Pd2OF2 (space group I4_1/amd, #141) by r2SCAN → calculated band gap E_g 1.22 eV
In5CuY3 (space group P-62m, #189) by r2SCAN → Y 4d PDOS per atom integrated over occupied states 2.1, centre of gravity of the occupied Y 4d states with respect to the Fermi energy -2.04 eV, Cu 3d PDOS per atom integrated over occupied states 9.7, centre of gravity of the occupied Cu 3d states with respect to the Fermi energy -3.40 eV, In 5s PDOS per atom integrated over occupied states 1.1, centre of gravity of the occupied In 5s states with respect to the Fermi energy -6.11 eV
Ir12Fe3V (space group P4/mmm, #123) by r2SCAN → enthalpy of formation -0.20 eV per atom
RbNa3Cu2P2 (space group Pm) by r2SCAN → d_NN(Cu–P) 2.22 Å, d_NN(Na–P) 2.98 Å, NN Na–Na separation 3.06 Å, d_NN(Rb–Na) 3.23 Å
SnHPO4 (space group P21/c) by r2SCAN + SOC → spin-splitting energy ΔE (VB) 0.00 meV, valence-band spin-splitting coefficient α 0.00 eV Å, conduction band spin-splitting energy 0.00 meV, spin-splitting strength α in the conduction band 0.00 eV Å
ZrCaSb (space group P4/nmm, #129) by r2SCAN+rVV10 → 3d-projected local density of states at the Fermi level per eV per calcium atom 0.073, 4d-projected local density of states at the Fermi level per eV per zirconium atom 0.64, 5s-projected local density of states at the Fermi level per eV per antimony atom 0.002, 5p-projected local density of states at the Fermi level per eV per antimony atom 0.026
Pd2SrSbAs (space group I4/mmm, #139) by r2SCAN → real part of the dielectric constant at a wavelength of 633 nm -2.4, imaginary part of the relative permittivity at 633 nm 9.5
Al3Au4CaSr2 (space group P-4m2, #115) by r2SCAN → ω_p 4.07 eV, Fermi-surface rms average of v_F 5.33 ×10⁵ m/s, bulk resistivity × electron mean free path 17.3 ×10⁻¹⁶ Ω m², minimum unscreened plasma frequency 2.83 eV, highest plasma frequency ω_p in any direction 4.56 eV, ρλ product along the best axis 13.6 ×10⁻¹⁶ Ω m²
KCeBr3 (space group C2/m) by r2SCAN+U → net magnetization 0.40 μ_B/atom
Pr2ZnPdO6 (space group P21/c) by r2SCAN shifted to the HSE06 gap → long-wavelength index of refraction 2.45, optical permittivity ε_opt 5.99, index of refraction at 589 nm 2.61, Δn (long-wavelength limit) 0.035, birefringence value (Δn) at λ = 589 nm 0.042, ν_d 11
Ta2SiTe4 (space group P2_1/c, #14) by HSE06 → calculated min. direct gap 0.53 eV, calculated E_gap with SO coupling 0.22 eV, calculated min. direct gap (incl. SOC) 0.49 eV
Sn3Pd (space group Cmcm, #63) by r2SCAN → imaginary part of the dielectric constant due to interband transitions at 0.5 eV 118, imaginary part of the dielectric constant due to interband transitions at 0.75 eV 81, imaginary part of the dielectric constant due to interband transitions at 1 eV 61, imaginary part of the dielectric constant due to interband transitions at 1.25 eV 46, imaginary part of the dielectric constant due to interband transitions at 1.5 eV 34, imaginary part of the dielectric constant due to interband transitions at 2 eV 24